DFT results

crystal	symmetry	system	method	remark	result
TiAlN2	I41/amd	F migration by the interstitial mechanism, at rest F takes a site of N and pushes that atom out	r2SCAN	not checked against measurements; reaching this path from the most stable site may cost more	classical energy barrier to three-dimensional migration (no ZPE) 0.92 eV; 3D migration energy barrier Em with zero-point correction 0.93 eV
scandium trialuminide	No. 221	interstitial iodine diffusion, at the energy minimum I displaces one Al atom and sits on its lattice site	r2SCAN+rVV10 on rescaled r2SCAN geometries	not checked against measurements; the small cell strains the interstitial, raising its energy; the small cell strains the saddle, raising its energy	classical energy barrier to three-dimensional migration (no ZPE) 1.35 eV; 3D diffusion barrier with r2SCAN zero-point correction 1.35 eV
ruthenium monosilicide	No. 221	interstitial oxygen diffusion	PBEsol on rescaled r2SCAN geometries	not checked against measurements; reaching this path from the most stable site may cost more	classical energy barrier to three-dimensional migration (no ZPE) 0.45 eV; 3D diffusion barrier with r2SCAN zero-point correction 0.43 eV
copper dialuminide	No. 140	interstitial hydrogen diffusion	r2SCAN	not checked against measurements; in at least one functional the barrier is too small to resolve	classical energy barrier to three-dimensional migration (no ZPE) 0.57 eV; 3D migration energy barrier Em with zero-point correction 0.50 eV
OsAl	No. 221	interstitial boron diffusion	PBEsol on rescaled r2SCAN geometries	not checked against measurements	classical energy barrier to three-dimensional migration (no ZPE) 1.76 eV; 3D diffusion barrier with r2SCAN zero-point correction 1.71 eV
titanium monosilicide	No. 62	interstitial fluorine diffusion	RPBE on rescaled r2SCAN geometries	not checked against measurements	classical energy barrier to three-dimensional migration (no ZPE) 1.39 eV; 3D diffusion barrier with r2SCAN zero-point correction 1.37 eV
ruthenium metal	No. 194	interstitial chlorine diffusion	RPBE on rescaled r2SCAN geometries	not checked against measurements; the small cell strains the interstitial, raising its energy; the small cell strains the saddle, raising its energy	classical energy barrier to three-dimensional migration (no ZPE) 0.83 eV; 3D diffusion barrier with r2SCAN zero-point correction 0.82 eV
metallic rhodium	No. 225	interstitial oxygen diffusion	r2SCAN+rVV10 on rescaled r2SCAN geometries	the same calculation in r2SCAN missed its lab check on diffusivities	classical energy barrier to three-dimensional migration (no ZPE) 1.56 eV; 3D diffusion barrier with r2SCAN zero-point correction 1.52 eV
titanium disilicide	No. 70	interstitial bromine diffusion, at the energy minimum Br displaces one Si atom and sits on its lattice site	PBEsol on rescaled r2SCAN geometries	not checked against measurements; the small cell strains the saddle, raising its energy	classical energy barrier to three-dimensional migration (no ZPE) 2.23 eV; 3D diffusion barrier with r2SCAN zero-point correction 2.22 eV
dititanium nitride	No. 136	interstitial oxygen diffusion	PBEsol on rescaled r2SCAN geometries	not checked against measurements	classical energy barrier to three-dimensional migration (no ZPE) 3.06 eV; 3D diffusion barrier with r2SCAN zero-point correction 3.04 eV
TaN	P-62m	F migration by the interstitial mechanism, on the way F takes a site of N and pushes that atom out	r2SCAN+rVV10 on rescaled r2SCAN geometries	not checked against measurements; a lower path may have been missed	classical energy barrier to three-dimensional migration (no ZPE) 4.63 eV; 3D diffusion barrier with r2SCAN zero-point correction 4.59 eV
cobalt	No. 225	interstitial boron diffusion, spin-polarized, FM order	RPBE	this method missed its lab check on diffusivities	classical energy barrier to three-dimensional migration (no ZPE) 1.38 eV; 3D migration energy barrier Em with zero-point correction 1.35 eV
palladium silicide	No. 189	interstitial oxygen diffusion	r2SCAN+rVV10 on rescaled r2SCAN geometries	not checked against measurements; reaching this path from the most stable site may cost more	classical energy barrier to three-dimensional migration (no ZPE) 1.70 eV; 3D diffusion barrier with r2SCAN zero-point correction 1.72 eV
palladium	No. 225	interstitial hydrogen diffusion	r2SCAN+rVV10 on rescaled r2SCAN geometries	the same calculation in r2SCAN missed its lab check on activation energies; run without spin, though r2SCAN would give the crystal moments	classical energy barrier to three-dimensional migration (no ZPE) 0.14 eV; 3D diffusion barrier with r2SCAN zero-point correction 0.25 eV
nickel monosilicide	No. 62	interstitial phosphorus diffusion, at the energy minimum P displaces one Ni atom and sits on its lattice site	PBEsol on rescaled r2SCAN geometries	not checked against measurements; reaching this path from the most stable site may cost more	classical energy barrier to three-dimensional migration (no ZPE) 1.78 eV; 3D diffusion barrier with r2SCAN zero-point correction 1.76 eV
iridium	No. 225	interstitial chlorine diffusion	r2SCAN+rVV10 on rescaled r2SCAN geometries	not checked against measurements; the small cell strains the interstitial, raising its energy; the small cell strains the saddle, raising its energy	classical energy barrier to three-dimensional migration (no ZPE) 2.11 eV; 3D diffusion barrier with r2SCAN zero-point correction 2.08 eV